Formula  Symmetry  Case  Theory  Remark  Vertical emission energy for radiative electron capture at charge state +2 [eV]  Franck-Condon photoionization energy for hole release from charge +2 [eV]
zincblende cadmium(II) telluride  F-43m  point defect Pb_Cd, net spin 0 μB at charge +2 and 1 μB at charge +1  DD-r2SCAN  such values missed their lab check  1.39  0.41